{"formula": "Lu₂CaO₄", "sg": "Pnma, orthorhombic", "xc": "hybrid DFT (HSE06)", "calculated band gap [eV]": 5.35}
{"formula": "orthorhombic barium digermanide", "xc": "r²SCAN+rVV10", "static permittivity": 18.6}
{"formula": "Ga₂PbBr₄", "sg": "Cmmm, orthorhombic", "xc": "DFT (r2SCAN)", "electronic permittivity by r2SCAN": 5.38}
{"formula": "PbZr", "sg": "Fm3̄m, cubic", "xc": "r²SCAN+rVV10", "density [g/cm³]": 9.62, "cohesive energy [eV/atom]": 4.75, "states at Fermi level [per eV per atom]": 0.25}